Sc2RhAg in P4/mmm / DFT-r2SCAN / density of electronic states at ε$_F$ 0.59 per eV per atom
LaZrPt in P4/nmm, no. 129 / DFT-r2SCAN / density of electronic states at ε$_F$ 0.78 per eV per atom
ScAu$_4$Zn$_2$Al in R$\bar{3}$m, no. 166 / DFT-r2SCAN / density of electronic states at ε$_F$ 0.34 per eV per atom
ordered ZnGa$_{2.25}$Al$_{2.75}$ in Cmmm, no. 65 / DFT-r2SCAN / density of electronic states at ε$_F$ 0.33 per eV per atom
La8Ge5Bi in I-4 / DFT-r2SCAN / density of electronic states at ε$_F$ 0.62 per eV per atom
La3Co3Cu in Cmcm / DFT-r2SCAN / density of electronic states at ε$_F$ 0.60 per eV per atom
Cs$_3$Pu$_2$ZrSe$_6$ in C2/m, no. 12 / r2SCAN+rVV10 / density of electronic states at ε$_F$ 0.51 per eV per atom
Ca$_2$Zn$_2$Si$_3$ in Cmcm, no. 63 / DFT-r2SCAN / density of electronic states at ε$_F$ 0.20 per eV per atom